Calculated properties

Compound  Symmetry  System  Functional  Remark  Result
Y4GaInSb6  Cm  -  DFT (r2SCAN)  -  density of states within about 0.4 eV of the Fermi level 0.171 states/eV per atom
TiCs2Br5I  I4mm  -  PET-MAD-S 1.6 (machine-learned potential)  without LO-TO splitting  highest zone-center phonon 244 cm-1
9R-barium ruthenate  R-3m  -1.6% [0001] uniaxial strain  PET-MAD-S 1.6 (machine-learned potential)  -  energy relative to the unstrained cell 1.879 meV/atom; uniaxial stress, positive in tension -2.743 GPa
PdPt2Bi2  R-3m  +2% biaxial strain in the (0001) plane  SevenNet-0 (machine-learned potential)  -  energy relative to the unstrained cell 5.333 meV/atom; mean in-plane stress, positive in tension 1.825 GPa
Nb3TaN4  Cm  -  DFT (PBEsol)  doubtful: two programs disagree under PBEsol  formation energy -1.30 eV/atom
Ga3AlP2Sb2  R3m  -  hybrid DFT (HSE06)  doubtful: the gap is so narrow that the bands may be inverted  hole mass (harmonic mean over directions) 0.164 m_e
beryllium oxide (BeO)  F-43m  biaxial ε∥ = +1%, (110) plane  MS2  -  energy relative to the unstrained cell 2.029 meV/atom; mean in-plane stress, positive in tension 5.279 GPa
Ni4PdCo  P3m1  -1.2% [11-20] uniaxial strain  DFT (PBEsol)  -  density of states within about 0.2 eV of the Fermi level 1.386 states/eV per atom; spin polarisation near the Fermi level -74.07 %; largest spin moment on one atom 1.752 μB; energy relative to the unstrained cell 1.496 meV/atom; uniaxial stress, positive in tension -3.750 GPa